{"formula": "α-cristobalite SiO2(101) with 4.9 NH2 per nm²", "case": "etch step (*O)SiF3 + HF(g) → *OH + SiF4(g) (HF breaking the last Si-O back bond; once the site has reacted with 2 HF), 1.63 nm² cell", "xc": "rev-vdW-DF2//r2SCAN+rVV10", "remark": "not checked against measurements; the surface is metastable, as it has a lower form", "pre-reaction adsorption energy (negative = favorable) [eV]": -0.76, "overall reaction energy (isolated reactants to isolated products) [eV]": 0.13, "ΔE on going from isolated reactants to isolated products at the preferred site among those tested [eV]": -0.08, "final-state energy relative to the separated reactants (products still adsorbed) [eV]": -0.27}
{"formula": "β-Si3N4(0001) surface with 6.0 NH2 groups and 6.0 NH groups per nm²", "case": "etch step (*N)2(*NH)SiBr + HF(g) → (*N)2(*NH)SiF + HBr(g) (HF replacing Br), computational cell spanning 1.50 nm² in the surface plane", "xc": "HSE06-D3(BJ)//r2SCAN+rVV10 with a CCSD(T) cluster correction", "remark": "not checked against measurements", "pre-reaction adsorption energy (negative = favorable) [eV]": -0.75}
{"formula": "hydrogen-terminated germanium (110) with one Ge-H bond per top-layer atom", "case": "etch step (*Ge)(*GeH)2GeH + NF2(g) → (*Ge)(*GeH)2Ge• + NHF2(g) (NF2• taking H), computational cell spanning 1.36 nm² in the surface plane", "xc": "rev-vdW-DF2//r2SCAN+rVV10", "remark": "not checked against measurements", "pre-reaction adsorption energy (negative = favorable) [eV]": -0.12, "overall reaction energy (isolated reactants to isolated products) [eV]": -0.27, "final-state energy relative to the separated reactants (products still adsorbed) [eV]": -0.51, "energy required to desorb the volatile reaction product [eV]": 0.23}